[MS2] B3As2Sb (I-4m2), substitutional Sn impurity at the As site (SnAs), 1 in 10: calculated largest Eg near the Fermi energy = 1.083 eV, calculated energy gap between occupied and unoccupied states = 0.000 eV
[hybrid DFT (HSE06)] K2PbCr2O8 (R-3m): calculated largest Eg near the Fermi energy = 3.632 eV, calculated energy gap between occupied and unoccupied states = 3.632 eV
[HSEsol] SnGe4S2Te3 (Cm): calculated largest Eg near the Fermi energy = 0.611 eV, calculated energy gap between occupied and unoccupied states = 0.611 eV
[DFT (PBEsol)] Fr2TlAlF6 (Fm-3m), Ge substituting for Al, 14.3% Ge: calculated largest Eg near the Fermi energy = 3.236 eV, calculated energy gap between occupied and unoccupied states = 0.327 eV